Computed values

At the PBEsol level, a (010) slab of orthorhombic HfTiGe2 (No. 38) (7.6 Å film) shows an electronic DOS in a window of about ±0.2 eV centered on the Fermi energy of 0.767 states/eV per atom.
At the LDA level, a (100) slab of orthorhombic TiPtSi2 (No. 31) (8.0 Å film) shows an electronic DOS in a window of about ±0.2 eV centered on the Fermi energy of 0.483 states/eV per atom.
According to RPBE, Ru (Fm-3m) has an electronic DOS in a window of about ±0.2 eV centered on the Fermi energy of 1.060 states/eV per atom and an average band velocity magnitude at EF of 6.943 10⁵ m/s.
At the PBEsol level, monoclinic Ni3Sb4 (No. 12) shows an electronic DOS in a window of about ±0.2 eV centered on the Fermi energy of 0.481 states/eV per atom.
According to r²SCAN, a (001) slab of monoclinic TiNbCu2 (No. 10) (8.8 Å film) has an electronic DOS in a window of about ±0.2 eV centered on the Fermi energy of 1.062 states/eV per atom.
According to PBE, a (110) slab of L10 AuCu (4.0 Å film) has an electronic DOS in a window of about ±0.2 eV centered on the Fermi energy of 0.269 states/eV per atom.
At the rev-vdW-DF2 level, 2H-vanadium(IV) sulfide shows an electronic DOS in a window of about ±0.2 eV centered on the Fermi energy of 0.570 states/eV per atom, an electron spin polarization in an energy window around EF of -29.65 % and a largest atomic spin magnetic moment of 0.671 μB.
At the PBE level, a (110) slab of cubic MnZn (No. 221) (8.3 Å film) shows an electronic DOS in a window of about ±0.2 eV centered on the Fermi energy of 0.901 states/eV per atom, an electron spin polarization in an energy window around EF of -59.45 % and a largest atomic spin magnetic moment of 3.257 μB.
According to LDA, PtAl (P4/mmm) has an electronic DOS in a window of about ±0.2 eV centered on the Fermi energy of 0.360 states/eV per atom and an average band velocity magnitude at EF of 8.570 10⁵ m/s.
At the LDA level, tetragonal Ni2MnGa (No. 139) shows an electronic DOS in a window of about ±0.2 eV centered on the Fermi energy of 0.630 states/eV per atom, an average band velocity magnitude at EF of 3.189 10⁵ m/s, an electron spin polarization in an energy window around EF of -20.28 % and a largest atomic spin magnetic moment of 3.064 μB. As measured, Ni2MnGa (tetragonal martensite) has an ordered moment of 2.83 μB (for Mn, extrapolated to 0 K by fit, polarised neutron scattering).
According to PBEsol, the (001) surface of NiFe (Pmma) (12.9 Å film) has an electronic DOS in a window of about ±0.2 eV centered on the Fermi energy of 0.820 states/eV per atom, an electron spin polarization in an energy window around EF of -50.21 % and a largest atomic spin magnetic moment of 2.791 μB.
According to LDA, the (100) surface of ε-Cu3Sn (Pmmn) (8.5 Å film) has an electronic DOS in a window of about ±0.2 eV centered on the Fermi energy of 0.305 states/eV per atom.
According to PBEsol, a (10-11) slab of rhombohedral NiCu4 (No. 166) (6.5 Å film) has an electronic DOS in a window of about ±0.2 eV centered on the Fermi energy of 0.596 states/eV per atom.
According to PBE, trigonal SnGe (No. 164) has an electronic DOS in a window of about ±0.2 eV centered on the Fermi energy of 0.231 states/eV per atom and an average band velocity magnitude at EF of 4.378 10⁵ m/s.
According to PBEsol, a (100) slab of tetragonal ZrCuSiP (No. 129) (5.3 Å film) has an electronic DOS in a window of about ±0.2 eV centered on the Fermi energy of 0.689 states/eV per atom.
According to PBE, orthorhombic ZrPtGe2 (No. 31) has an electronic DOS in a window of about ±0.2 eV centered on the Fermi energy of 0.391 states/eV per atom.
At the PBE level, PtNiGeSi (Pmc21) shows an electronic DOS in a window of about ±0.2 eV centered on the Fermi energy of 0.240 states/eV per atom.
According to rev-vdW-DF2, an isolated sheet of tetragonal FeCoTe2 (No. 115) (3 layers) (remark: doubtful) has an electronic DOS in a window of about ±0.2 eV centered on the Fermi energy of 0.683 states/eV per atom.
At the PBEsol level, a (010) slab of orthorhombic Ta2NbP3 (No. 38) (4.9 Å film) (remark: doubtful: the cell's symmetry or starting geometry may have kept it from a lower structure) shows an electronic DOS in a window of about ±0.2 eV centered on the Fermi energy of 0.737 states/eV per atom.
According to r²SCAN, orthorhombic MoCo2B4 (No. 71) has an electronic DOS in a window of about ±0.2 eV centered on the Fermi energy of 0.263 states/eV per atom.
At the PBEsol level, orthorhombic CoAg2Cu (No. 40) shows an electronic DOS in a window of about ±0.2 eV centered on the Fermi energy of 0.733 states/eV per atom, an electron spin polarization in an energy window around EF of -57.55 % and a largest atomic spin magnetic moment of 1.541 μB.
According to PBE+D3(BJ), a (001) slab of tetragonal Sr2CuO4 (No. 139) (6.0 Å film) (remark: doubtful) has an electronic DOS in a window of about ±0.2 eV centered on the Fermi energy of 0.473 states/eV per atom.
At the r²SCAN level, a (001)-oriented film of nickel monosilicide (NiSi) (about 9 Å thick, with Ir for the outermost Ni) shows an electronic DOS in a window of about ±0.2 eV centered on the Fermi energy of 0.407 states/eV per atom.
At the WC level, a (110) slab of tetragonal Au3CuIn2 (No. 99) (10.0 Å film) shows an electronic DOS in a window of about ±0.2 eV centered on the Fermi energy of 0.331 states/eV per atom.
According to PBE, a (010) slab of monoclinic Zr3Ti2VC6 (No. 12) (9.6 Å film) has an electronic DOS in a window of about ±0.2 eV centered on the Fermi energy of 0.338 states/eV per atom.
According to optB88-vdW, an isolated sheet of hexagonal tantalum(IV) selenide (TaSe2) (No. 194) (1 layer) has an electronic DOS in a window of about ±0.2 eV centered on the Fermi energy of 0.827 states/eV per atom.
At the PBE level, the (10-10) surface of Ag2Ga (P-62m) (20.3 Å film) shows an electronic DOS in a window of about ±0.2 eV centered on the Fermi energy of 0.345 states/eV per atom.
At the LDA level, an isolated sheet of rhombohedral PdPtSTe (No. 160) (1 layer) shows an electronic DOS in a window of about ±0.2 eV centered on the Fermi energy of 0.628 states/eV per atom.
According to rev-vdW-DF2, a (111) slab of Cu3Au-type ScPt3 (9.2 Å film) has an electronic DOS in a window of about ±0.2 eV centered on the Fermi energy of 0.975 states/eV per atom.
At the PBEsol level, a (100) slab of rhombohedral Zr3Ta2C5 (No. 166) (11.2 Å film) shows an electronic DOS in a window of about ±0.2 eV centered on the Fermi energy of 0.475 states/eV per atom.
At the r²SCAN level, a (11-20) slab of rhombohedral Hf4N3 (No. 160) (6.4 Å film) shows an electronic DOS in a window of about ±0.2 eV centered on the Fermi energy of 0.561 states/eV per atom.
According to PBE, a (10-10) slab of hexagonal AgTiGe (No. 189) (11.7 Å film) has an electronic DOS in a window of about ±0.2 eV centered on the Fermi energy of 0.807 states/eV per atom, an electron spin polarization in an energy window around EF of -7.02 % and a largest atomic spin magnetic moment of 0.614 μB.